Calculated properties

CH3CH2CHC on Si-terminated CoSi2(111) | optB88-vdW//rev-vdW-DF2 (remark: the same calculation in rev-vdW-DF2 missed its lab check) | formation energy referenced to gas-phase CH4 and H2: 3.69 eV
bare W(110) slab, reaction Hf(OtBu)4 → C16H35HfO4* + H* (by C-H scission; Hf(OtBu)4 = tetrakis(tert-butoxo)hafnium) at a full inhibitor layer of ethanol (bound by EtOH → C2H5O* + ½ H2; 6.7 per nm²), 1.48 nm² cell, gas at 10 Pa | transition-state theory on rev-vdW-DF2//r2SCAN+rVV10 (remark: not checked against measurements; an unconfirmed saddle; with estimated vibrations) | Arrhenius activation energy of the reaction from the adsorbed state at 250 °C: 2.60 eV | lg(k/s⁻¹) for the reaction starting from the adsorbed state, 250 °C: -15.3 | decadic logarithm of the reaction probability per incident molecule at 250 °C: -30.6
gallium zinc oxide (amorphous, 1 Ga per 5 Zn), O atom (bonded to 1 Ga and 2 Zn at 1.81 to 1.96 Å), defect-free, quenched sample 1 | r²SCAN (remark: such values missed their lab check; a learned potential made the glass; the sign means little, as η is near 1) | C_Q (e²qQ/h) of ¹⁷O: -4.61 MHz | quadrupole asymmetry parameter η: 0.93
zincblende AlP in #216, substitutional magnesium on the aluminum site, charge -1, no free-carrier scattering, 1e20 defects/cm³ | r2SCAN + T-matrix and Boltzmann transport (remark: this method missed its lab check on dopants that give free carriers; the defect's scattering is probably a little low) | average phonon-defect scattering rate at 1 THz: 0.043 ns⁻¹ | average phonon-defect scattering rate at 1.5 THz: 0.23 ns⁻¹ | average phonon-defect scattering rate at 2 THz: 0.89 ns⁻¹ | average phonon-defect scattering rate at 3 THz: 16 ns⁻¹ | average phonon-defect scattering rate at 4 THz: 71 ns⁻¹ | average phonon-defect scattering rate at 6 THz: 38 ns⁻¹